Calculated properties

NiPdPtFe (No. 160) by r²SCAN -> average DOS within approximately ±0.2 eV of the Fermi level 0.826 states/eV per atom, ⟨vF⟩ 3.967 10⁵ m/s, spin polarisation near the Fermi level -63.33 %, max. atomic spin moment ms 3.210 μB
PdAuIn2 (Fm-3m), (110) surface, 11.7 Å film by r2SCAN+rVV10 (remark: doubtful) -> average DOS within approximately ±0.2 eV of the Fermi level 0.290 states/eV per atom
PtRh2Ir (No. 166), (11-20) facet, 12.2 Å film by r²SCAN -> average DOS within approximately ±0.2 eV of the Fermi level 1.409 states/eV per atom
SrAuZnSi2 (I-4m2), (100) surface, 6.4 Å film by r2SCAN+SOC -> average DOS within approximately ±0.2 eV of the Fermi level 0.386 states/eV per atom
AuNiMn4N2 (No. 187), (11-20) facet, 4.2 Å film by HSEsol -> average DOS within approximately ±0.2 eV of the Fermi level 0.194 states/eV per atom, spin polarisation near the Fermi level 27.32 %, max. atomic spin moment ms 3.714 μB
YBa2S3, (010)-cut slab, about 13 Å thick (on the ordered crystal's own axes), with O for the outermost S by HSE -> average DOS within approximately ±0.2 eV of the Fermi level 0.460 states/eV per atom
Nb3Ti (No. 225), (110) facet, 18.4 Å film by r2SCAN+SOC (remark: doubtful) -> average DOS within approximately ±0.2 eV of the Fermi level 1.628 states/eV per atom
Ga5Mg (No. 12) by r²SCAN -> average DOS within approximately ±0.2 eV of the Fermi level 0.327 states/eV per atom
Al7Ga5 (No. 12), (100) facet, 6.6 Å film by r2SCAN+D4+SOC (remark: doubtful) -> average DOS within approximately ±0.2 eV of the Fermi level 0.447 states/eV per atom
Y5SiSe4 (No. 87), (100) facet, 18.1 Å film by HSE -> average DOS within approximately ±0.2 eV of the Fermi level 0.319 states/eV per atom
ZnCr4C2P (No. 187), (11-20) facet, 4.3 Å film by r²SCAN -> average DOS within approximately ±0.2 eV of the Fermi level 0.432 states/eV per atom, spin polarisation near the Fermi level 3.44 %, max. atomic spin moment ms 1.587 μB
GaHfSc2 (No. 123), (110) facet, 4.5 Å film by r²SCAN -> average DOS within approximately ±0.2 eV of the Fermi level 0.905 states/eV per atom
Mo2Nb6Ta (No. 12), (100) facet, 9.7 Å film by r²SCAN -> average DOS within approximately ±0.2 eV of the Fermi level 0.935 states/eV per atom
In3Cu2RhMg3 (No. 189), (10-10) facet, 6.6 Å film by SOGGA -> average DOS within approximately ±0.2 eV of the Fermi level 0.431 states/eV per atom
AlB2-type tantalum diboride (No. 191), (10-11) facet, 8.3 Å film by r²SCAN -> average DOS within approximately ±0.2 eV of the Fermi level 0.211 states/eV per atom
InSb2Se (No. 160), free-standing 2D crystal, 1 layer by rVV10 -> average DOS within approximately ±0.2 eV of the Fermi level 0.621 states/eV per atom